At the r2SCAN-D4//ωB97X-D3(BJ) level, gaseous Hf(OtBu)4 (name: tetrakis(tert-butoxo)hafnium) (remark: not checked against measurements; the ion is at best metastable) shows an AEA of -0.52 eV and a vertical detachment energy of the anion of 1.64 eV.
At the r2SCAN ΔSCF on r2SCAN+rVV10 geometries level, a C atom (in C6H15O3Si; bonded to 3 H and C; one of 3 alike) of the adsorbed product of the step O-H* + Si(OEt)4 → O-Si(OEt)3* + EtOH on amorphous SiO2 with 4.1 OH per nm² (coverage 0.69 per nm²) (remark: not checked against measurements; one small patch, and a learned potential made the glass; the surface is metastable, as it has a lower form; the product may have lower forms) shows a core-level C 1s binding-energy shift (relative to C bonded to 3 H and C in gaseous Si(OEt)4) of -0.12 eV, an initial-state part of the C 1s shift (relative to C bonded to 3 H and C in gaseous Si(OEt)4) of 0.46 eV and a final-state (screening) part of the C 1s shift (relative to C bonded to 3 H and C in gaseous Si(OEt)4) of -0.58 eV.
At the transition-state theory with Eckart tunneling on PBE0-D3(BJ)//ωB97X-D3(BJ) level, the gas-phase silylation Ru(acac)2(CO)2 + SiH4 → Ru(SiH3)(acac)(CO)2 + Hacac (Hacac: acetylacetone (enol), acac: acetylacetonate) (remark: not checked against measurements; part of the path wasn't followed, so the barrier may be higher) shows a base-10 logarithm of the limiting high-pressure rate constant k_∞ in cm³ molecule⁻¹ s⁻¹ at 100 °C of -24.5, a base-10 logarithm of the limiting high-pressure rate constant k_∞ in cm³ molecule⁻¹ s⁻¹ at 200 °C of -22.1, a base-10 logarithm of the limiting high-pressure rate constant k_∞ in cm³ molecule⁻¹ s⁻¹ at 300 °C of -20.5 and a base-10 logarithm of the limiting high-pressure rate constant k_∞ in cm³ molecule⁻¹ s⁻¹ at 400 °C of -19.4.
According to r2SCAN+rVV10, vacancy-compensated Mg-doped Pca2₁ ZrO₂, Mg on 3.12% of cation sites and vacancies on 1.56% of O sites ((111) thin film under 0% epitaxial strain, equal biaxial, one Zr₃₁MgO₆₃ SQS supercell, single-domain, Cartesian 1 along the longest lattice vector of the polar cell, 3 along +P with fluorite as the zero of polarization) has an e33^clamped-ion of 0.62 C/m², a relaxed-ion minus clamped-ion piezoelectric constant e33 of -2.11 C/m² and a clamped-ion elastic constant C33 of 417 GPa.
At the B2GP-PLYP-D3(BJ)//ωB97X-D3(BJ) level, the gas-phase dissociative electron attachment e⁻ + BCl2(OEt) → BCl(OEt) + Cl⁻ (remark: not checked against measurements) shows a thermochemical threshold at 0 K of 1.56 eV.
According to HISS, an interstitial O₂ molecule in a-InGaZnO of composition In:Ga:Zn = 1:3:6 (adjacent to a void, where the charge 0 state is a triplet O₂ molecule with one O bound to Zn (2.43 Å) and one bound to no metal) (remark: a learned potential made the glass; not checked against measurements, and a related check on crystals missed; one site in one model) has an E_CBM - E(2-/0) of 0.84 eV, an E_CBM - E(-/0) of 0.92 eV and an E_CBM - E(2-/-) of 0.76 eV.
At the a mean-field microkinetic model on optB88-vdW//rev-vdW-DF2 (worse than guessing on published processes) level, thermal atomic layer deposition of iridium from [Ir(C₂H₄)₂(acac)] and O₃ on the Ir(111) surface (doses: 10 Pa for 2 s then 100 Pa for 10 s, with 5 s purges, acac: acetylacetonate) (remark: this model missed its lab check; the model has no sink for the precursor's carbon, so any that stays limits growth; saturation is unsure, as dense layers rebuild the surface; no growth of Ir, with solid IrO2 favoured; that may be false, as this functional puts deposition too far uphill; not yet steady) shows a net number of Ir atoms deposited per unit area per cycle at 100 °C of 0.0081 atoms/nm².
At the CCSD(T)//ωB97X-D3(BJ) level, the gas-phase dissociative electron attachment e⁻ + BCl2(NMe2) → BCl(NMe2) + Cl⁻ (remark: not checked against measurements) shows a thermochemical threshold at 0 K of 1.60 eV.